Computed values

Na2Ba3PaS6 (space group C2/m); r2SCAN+rVV10; separation of the two highest valence bands in the VBM spin channel 2.09 eV; energy offset to the valence-band maximum of the other spin channel 2.15 eV
monoclinic KZnSbTe₃ (space group No. 11); r2SCAN+rVV10; mean atoms-in-molecules (AIM) basin volume for K 22.5 Å^3; mean atoms-in-molecules (AIM) basin volume for Zn 16.3 Å^3; mean atoms-in-molecules (AIM) basin volume for Sb 24.8 Å^3; mean atoms-in-molecules (AIM) basin volume for Te 44.7 Å^3